Simulation summary

| Compound | Case | Functional | Remark | Result |
|---|---|---|---|---|
| α-cristobalite SiO2(101) with 4.9 single silanols per nm² | reaction O-H* + Mo(PhEt)2 → O-Mo(PhEt)(PhEt·H)* (Mo(PhEt)2 = bis(ethylbenzene)molybdenum), 1.63 nm² cell | r2SCAN+rVV10 | not checked against measurements | reaction energy to the adsorbed products, relative to the separated reactants -0.70 eV |
| W(110) (clean surface) | reaction [C6H5N]H* + Ta(NtBu)(NMe2)3 → [C6H5N]Ta(NtBu)(NMe2)2* + HNMe2 (Ta(NtBu)(NMe2)3 = (tert-butylimido)tris(dimethylamido)tantalum) at a full inhibitor layer of aniline (bound by aniline → C6H6N* + ½ H2; 2.7 per nm²), less one molecule per cell,, lateral cell area: 1.48 nm² | r2SCAN+rVV10 | not checked against measurements | reaction energy to the adsorbed products, relative to the separated reactants -1.27 eV; E(separated products) − E(separated reactants) -0.96 eV |
| amorphous HfO2 film surface with an areal OH density of 6.7/nm² | reaction O-H* + HfCl4 → O-HfCl3* + HCl at a full inhibitor layer of pivalic acid (bound by tBuCOOH + OH* → C5H9O2* + H2O; 3.3 per nm²), lateral cell area: 1.19 nm² | HSE06-D3(BJ)//r2SCAN+rVV10 | not checked against measurements; one patch of a glass that a learned potential made; the inhibitors move aside, over an unknown barrier | reaction energy to the adsorbed products, relative to the separated reactants -1.34 eV; E(separated products) − E(separated reactants) -0.52 eV |
| disordered RuO2 layer on Ru(0001), with 3.8 OH per nm² (a model of ruthenium's native oxide) | reaction O-H* + HfCpCl3 → O-Hf(C5H5)Cl2* + HCl (HfCpCl3 = trichloro(cyclopentadienyl)hafnium), 1.57 nm² cell | RPBE//r2SCAN+rVV10 | not checked against measurements; a structure isn't fully relaxed; its electronic state is in doubt; one patch of a glass that a learned potential made; other bonds change too | reaction energy to the adsorbed products, relative to the separated reactants 2.01 eV; desorption energy E_des of the gas-phase product -0.75 eV |
| amorphous InGaZnO4 with 6.9 OH per nm² | reaction Ru(dmbd)(CO)3 → Ru(dmbd)(CO)2* + CO (Ru(dmbd)(CO)3 = tricarbonyl(2,3-dimethylbutadiene)ruthenium), 1.16 nm² cell | HSE06-D3(BJ)//r2SCAN+rVV10 | not checked against measurements; one patch of a glass that a learned potential made; the slab has a lower form | reaction energy to the adsorbed products, relative to the separated reactants 0.05 eV; E(separated products) − E(separated reactants) 0.35 eV; desorption energy E_des of the gas-phase product 0.31 eV |
| ruthenium (0001) surface with an ordered (2×2) oxygen adlayer in hcp hollows at 1/4 monolayer coverage | reaction [C4H9S]* + HfCl4 → Cl* + [C4H9S]HfCl3 at a full inhibitor layer of butanethiol (bound by BuSH → C4H9S* + ½ H2; 5.7 per nm²), lateral cell area: 1.76 nm² | optB88-vdW//r2SCAN+rVV10 | not checked against measurements | E(separated products) − E(separated reactants) 1.85 eV |
| Cu(111) (clean surface) | reaction RuO4 → RuO3* + O* at a full inhibitor layer of octylphosphonic acid (bound by OctPO3H2 → PC8H18O3* + ½ H2; 5.4 per nm²), lateral cell area: 1.48 nm² | rev-vdW-DF2//r2SCAN+rVV10 | not checked against measurements; the inhibitors move aside, over an unknown barrier | reaction energy to the adsorbed products, relative to the separated reactants 1.17 eV |
| pristine (100) surface of TiN | reaction SiMe2(C2H4CF3)(NMe2) → C7H15F3NSi* + H* (by C-H scission, with the H going to the surface's N; SiMe2(C2H4CF3)(NMe2) = (dimethylamino)dimethyl(3,3,3-trifluoropropyl)silane), lateral cell area: 1.16 nm² | rev-vdW-DF2//r2SCAN+rVV10 | not checked against measurements | ΔE, separated reactants → adsorbed products, annealed surface -0.21 eV |
| Mo(110) (clean surface) | reaction MoF6 → MoF4* + F* + F* at a full inhibitor layer of bis(dimethylamino)dimethylsilane (bound by SiMe2(NMe2)2 → SiC6H17N2* + ½ H2; 2.0 per nm²), less one molecule per cell,, lateral cell area: 1.54 nm² | optB88-vdW//r2SCAN+rVV10 | not checked against measurements | reaction energy to the adsorbed products, relative to the separated reactants -5.48 eV |
| β-Si3N4(0001) with 6.0 Cl and 6.0 NH per nm² | reaction Cl* + Hf(NMe2)4 → NMe2* + HfCl(NMe2)3 (Hf(NMe2)4 = tetrakis(dimethylamido)hafnium), 1.50 nm² cell | optB88-vdW//r2SCAN+rVV10 | not checked against measurements | reaction energy to the adsorbed products, relative to the separated reactants -1.53 eV; E(separated products) − E(separated reactants) -0.81 eV; desorption energy E_des of the gas-phase product 0.72 eV |
| Si0.5Ge0.5(100), with OH on each dimer's Si and H on its Ge, on alternate sides of the row | reaction Ge-H* + Ru(tmm)(CO)3 → Ge-Ru(CO)3(tmm·H)* (Ru(tmm)(CO)3 = tricarbonyl(trimethylenemethane)ruthenium) at a full inhibitor layer of (dimethylamino)trimethylsilane (bound by SiMe3(NMe2) + H* → SiC3H9* + C2H7N; 3.3 per nm²), less one molecule per cell,, 1.22 nm² cell | optB88-vdW//r2SCAN+rVV10 | not checked against measurements; one random arrangement of the alloy | reaction energy to the adsorbed products, relative to the separated reactants 0.68 eV |
| amorphous WO3 slab with a surface OH density of 4.1 per nm², modeling the native oxide on tungsten | reaction C6H11* + H2 → C6H12 + H* at a full inhibitor layer of 3-hexyne (bound by hexyne + H* → C6H11*; 2.7 per nm²), lateral cell area: 1.46 nm² | rev-vdW-DF2//r2SCAN+rVV10 | r2SCAN+rVV10 missed its lab check on layers' densities and losses; one patch of a glass that a learned potential made | reaction energy to the adsorbed products, relative to the separated reactants -0.34 eV; E(separated products) − E(separated reactants) -0.30 eV; desorption energy E_des of the gas-phase product 0.04 eV |
| amorphous MoO3 surface bearing 4.1 OH groups per square nanometer, a model of the native oxide on Mo metal | reaction O-H* + Mo(MeCp)(CO)2(NO) → O-Mo(CO)2(NO)* + MeCpH (Mo(MeCp)(CO)2(NO) = dicarbonyl(methylcyclopentadienyl)(nitrosyl)molybdenum), lateral cell area: 1.46 nm² | optB88-vdW//r2SCAN+rVV10 | not checked against measurements; a structure isn't fully relaxed; one patch of a glass that a learned potential made | E(separated products) − E(separated reactants) -0.15 eV; desorption energy E_des of the gas-phase product 1.01 eV |